Simulation summary

We ran DFT-PBEsol on Ba2AgSb (Fm-3m) and found that its volume is 34.2 Å³ per atom.

We ran vdW-DF on HgTlAs3O6 (R3) and found that its conduction-band effective mass is 0.97 m0.

We ran r2SCAN+D3(BJ)-ATM+SOC on YInS3 (Cmc2_1) and found that its conduction-band effective mass is 0.44 m0.

When Ba2SrNBi (P4/mmm) is calculated with optPBE-vdW, the G_H is 28.77 GPa, the Hill-averaged Young's modulus is 69.34 GPa, the elastic constant C11 is 75.50 GPa, the elastic constant C12 is 18.38 GPa, the elastic constant C13 is 20.94 GPa and the elastic constant C33 is 81.37 GPa.

When Rb2AcYS4 (P2/m) is calculated with DFT-PBEsol, the ΔH_f is -1.89 eV/atom.

We ran TASK on Ca4SnTe5 (I4/mmm) and found that its reciprocal of the direction-averaged inverse hole effective mass is 0.114 m0.

When W2TaSi6 (Fmmm) is calculated with DFT-HSE06, the theoretical energy gap is 0.00 eV.

When Zr3Ti3Te4 (Amm2) (uniaxial strain ∥ [100]: +2%, transverse dimensions constant) is calculated with rVV10, the strain energy per atom is 4.786 meV per atom and the longitudinal stress in uniaxial tension (+) or compression (−) is 3.086 GPa.

When AgRh4Ti5 (P4/mmm) is calculated with DFT-PBEsol, the theoretical energy gap is 0.00 eV.

We ran DFT-HSE06 on MgCN2 (P6_3/mmc) and found that its cell parameter a is 3.268 angstrom, its lattice constant c is 9.406 angstrom, its mass density is 2.455 g/cm³, its mean nearest-neighbour (NN) spacing is 1.466 angstrom, its minimum first-shell coordination distance d_min of N is 1.221 angstrom and its longest N–neighbour distance in the first coordination sphere is 1.221 angstrom.

We ran DFT-PBEsol on ZrNiSi4 (R-3m) and found that its B_0 is 141 GPa.

We ran PET-OMat-S (machine-learned potential) on CaBi (P6_3/mmc) (+1.6% biaxial strain parallel to (0001)) (remark: without LO-TO splitting) and found that its highest optical phonon frequency at Γ is 172 1/cm.